Formula & Symmetry & System & Method & Remark & Mean electron effective mass [m_e] \\
\hline
Rb$_2$MgGeS$_4$ & I-42m, no. 121 & - & hybrid DFT (HSE06) & doubtful & 0.34 \\
InAl$_3$P$_2$SbAs & Cm, no. 8 & (100)-plane biaxial strain: +2% & DFT (r2SCAN) & - & 0.16 \\
LiNb13O33 & C2/m & +1.5% shear strain between [100] and [010] & BEEF-vdW & doubtful: the cells may differ in a second way, such as a distortion that only some of them made, so their differences needn't come from the stated change & 0.88 \\
HfZrSeO$_5$ & Pm, no. 6 & under uniaxial strain of -1.5% in the [010] direction, other dimensions fixed & r2SCAN+D3(BJ) & - & 0.54 \\
TlRbLi$_2$Te$_2$ & P4mm, no. 99 & - & DFT (r2SCAN) & - & 0.42 \\
ScAgS$_2$ & P3m1, no. 156 & - & DFT (PBEsol) & - & 0.82 \\
MgZrTe$_2$ & P6$_3$/mmc, no. 194 & under an applied pressure of 1 GPa & DFT (LDA) & doubtful: the gap is so narrow that the bands may be inverted & 0.57 \\
TiMnO$_4$ & P2$_1$/c, no. 14 & - & DFT (PBEsol) & - & 0.61 \\
Au$_2$CdSiSe$_4$ & Pmn2$_1$, no. 31 & - & DFT (r2SCAN) & - & 0.50 \\
C$_3$I$_3$As$_3$ & R-3c, no. 167 & under an applied pressure of 3 GPa & HSE06+D3 & - & 0.52 \\
CaSnI$_4$ & C2/m, no. 12 & - & DFT (LDA) & - & 0.36 \\
Ti$_3$WN$_6$ & Cmc2$_1$, no. 36 & with the lattice vectors of Zr$_3$WN$_6$ & DFT (r2SCAN) & - & 1.44 \\
Ag$_4$Zn$_2$TiGeTe$_8$ & C2, no. 5 & - & DFT (r2SCAN) & - & 0.18 \\
Al$_4$As$_3$Sb & R3m, no. 160 & uniaxially strained by +2% along [0001] & N12 & - & 0.33 \\
NaLiBeGeSe$_4$ & I-4, no. 82 & uniaxially strained by -1% along [001] & DFT (PBEsol) & - & 0.65 \\
ferroelectric lithium tantalate & R3c, no. 161 & shear strain of +2.25% between the [0001] and [11-20] directions & SOGGA & - & 0.87 \\